Calculated properties

Within r2SCAN+rVV10, K$_{12}$Mg$_{11}$AlTe$_{12}$SCl$_{11}$ (space group P1, #1) is found to have an atomic volume of 29.9 Å³/atom.
Cr5Si2O12 (space group P-1) was studied in r2SCAN+U+rVV10, where its largest atom-resolved magnetic moment equals 2.44 μB, its magnetization equals 0.00 T and its lowest energy among non-FM spin configurations, referenced to FM equals -27 meV per magnetic atom.
Within DFT (r2SCAN), KLaO (space group P4/nmm, #129) is found to have an incompressibility of 13 GPa.
CuScNb$_7$TcO$_{21}$ (space group P1, #1) was studied in DFT (r2SCAN), where its incompressibility equals 204 GPa.
LaRh$_2$Al$_3$ (space group Cmcm, #63) was studied in DFT (r2SCAN), where its atomic volume equals 18.4 Å³/atom.
Within DFT (r2SCAN), Li5IrSn2 (space group P-4m2) is found to have an atomic volume of 16.4 Å³/atom.
Within r2SCAN+rVV10, KThIr$_3$Si$_2$B (space group P4/nmm, #129) is found to have a ΔH$_f$ of -0.78 eV/atom.
CaHf(BO$_3$)$_2$ (space group R-3, #148) was studied in hybrid DFT (HSE06), where its ΔH$_f$ equals -3.08 eV/atom.
Zn$_3$N$_2$ (space group R-3m, #166) was studied in DFT (r2SCAN), where its density ρ equals 5.75 g cm⁻³, its energy relative to competing phases equals -19 meV atom⁻¹ and its cohesive energy of the solid equals 2.82 eV/atom. When Zn3N2 (cubic, Ia-3) is measured, the density is 6.22 g/cm³ (298 K).
Within DFT (r2SCAN), PbSc$_2$O$_4$ (space group Pnma, #62) is found to have an atomic volume of 12.8 Å³/atom.
Within DFT (r2SCAN), Ca$_4$SiTe$_2$ (space group Pnma, #62) is found to have a shear modulus μ of 21 GPa and an elastic modulus of 52 GPa.
Na$_2$NbF$_6$ (space group P-31m, #162) was studied in hybrid DFT (HSE06), where its calculated smallest direct gap equals 2.38 eV.